the reaction Ru(tmm)(CO)3* → Ru(CH2C(CH)CH2)(CO)3* + H* on Ru(10-15) precovered with 2.4 tmm per nm², 1.69 nm² cell, tmm: trimethylenemethane by rev-vdW-DF2 (remark: this method missed its lab check on clean surfaces' barriers; a ligand is bound by another atom than usual; the barrier may be far too high, as the path may not begin at the reactant's lowest pose) -> activation energy from the adsorbed reactant 0.80 eV
dissociation of adsorbed Al(CH3)2Cl into adsorbed Al(CH3)2 and Cl on the Br-covered, Al-terminated Al3Ta(110) surface (7.2 Br nm⁻²), 1.4 nm² surface supercell by r2SCAN+rVV10//rev-vdW-DF2 (remark: the same calculation in rev-vdW-DF2 missed its lab check on clean surfaces' barriers; the surface itself rearranges; the layer rearranges into a lower form than its reference; the layer has a lower arrangement that the search missed; counts from the reactant's rearranged layer; may include a further rebuilding of the surface) -> activation energy from the adsorbed reactant 0.68 eV
bond-breaking step CH3CH2OH* → CH3CH2O* + H* on chlorine-precovered iridium (111), 7.8 Cl nm⁻², 1.03 nm² surface supercell by rev-vdW-DF2 (remark: this method missed its lab check on clean surfaces' barriers; the layer rearranges into a higher form than its reference, and a lower one may exist; the search may have missed a lower arrangement of the layer) -> activation energy from the adsorbed reactant 1.36 eV, reverse Ea relative to isolated adsorbed products 0.40 eV, apparent activation barrier, referenced to the gas-phase reactant 0.67 eV, ΔΔE_TS (covered − clean, each vs. gas phase) 0.75 eV
reaction Ni(CH2CHCH2)(Cp)* → Ni(CH2CHCH2)* + (Cp)* on Al/Ni-terminated NiAl(110) precovered with 5.3 CH3 per nm², 0.94 nm² surface supercell by optB88-vdW//rev-vdW-DF2 (remark: the same calculation in rev-vdW-DF2 missed its lab check on clean surfaces' barriers; the saddle has no imaginary mode on a rigid slab; a lower path may have been missed; DFT didn't follow the whole path) -> activation energy from the adsorbed reactant 1.14 eV, apparent activation barrier, referenced to the gas-phase reactant 0.29 eV
the reaction HCHO* → HCO* + H* on Mo(110) precovered with 6.2 Br per nm², 1.12 nm² cell by rev-vdW-DF2 (remark: this method missed its lab check on clean surfaces' barriers) -> activation energy from the adsorbed reactant 0.33 eV, reverse Ea relative to isolated adsorbed products 0.99 eV, ΔΔE_TS (covered − clean, each vs. gas phase) 0.56 eV
surface dissociation step CHCCHCC* + * → CCCHCC* + H* on Al/Ru-terminated RuAl(110) by rev-vdW-DF2 (remark: this method missed its lab check) -> activation energy from the adsorbed reactant 0.93 eV
the reaction Hf(NH3)I4* → HfI4* + NH3* on Hf/N-terminated HfN(100) by optB88-vdW//rev-vdW-DF2 (remark: the same calculation in rev-vdW-DF2 missed its lab check; only an estimate, as no saddle converged) -> activation energy from the adsorbed reactant 0.92 eV
reaction MoH2Cp2* → MoHCp2* + H* on Si-terminated tetragonal MoSi2(112) precovered with 3.0 (Cp) per nm², 1.65 nm² surface supercell by optB88-vdW//rev-vdW-DF2 (remark: the same calculation in rev-vdW-DF2 missed its lab check on clean surfaces' barriers; the search may have missed a lower arrangement of the layer) -> activation energy from the adsorbed reactant 0.70 eV
dissociative loss of Br from Al(N(CH3)2)3Br* to Al(N(CH3)2)3* + Br* on Al-terminated ZrAl3(110) of D0₂₃ type by optB88-vdW//rev-vdW-DF2 (remark: the same calculation in rev-vdW-DF2 missed its lab check) -> activation energy from the adsorbed reactant 0.64 eV
the reaction CH3C(CH2)NH2* → CH3C(CH)NH2* + H* on Co/Si-terminated CoSi2(110) by optB88-vdW//rev-vdW-DF2 (remark: the same calculation in rev-vdW-DF2 missed its lab check) -> activation energy from the adsorbed reactant 1.22 eV, apparent activation barrier, referenced to the gas-phase reactant -0.53 eV
splitting of adsorbed O2 into 2 adsorbed oxygen atoms on the rhodium (111) surface carrying 9.9 CO species per square nanometer, 1.01 nm² surface supercell by optB88-vdW//rev-vdW-DF2 (remark: the same calculation in rev-vdW-DF2 missed its lab check on clean surfaces' barriers) -> activation energy from the adsorbed reactant 0.16 eV, reverse Ea relative to isolated adsorbed products 2.46 eV, ΔΔE_TS (covered − clean, each vs. gas phase) 0.72 eV
Al(CH3)2Cl* dissociation to Al(CH3)Cl* + CH3* on the Al termination of θ-CuAl2(001) at a precoverage of 6.8 I atoms nm⁻², 1.46 nm² surface supercell by optB88-vdW//rev-vdW-DF2 (remark: the same calculation in rev-vdW-DF2 missed its lab check on clean surfaces' barriers; the saddle has no imaginary mode on a rigid slab; the surface itself rearranges; the layer rearranges into a higher form than its reference, and a lower one may exist) -> activation energy from the adsorbed reactant 1.36 eV, apparent activation barrier, referenced to the gas-phase reactant 0.66 eV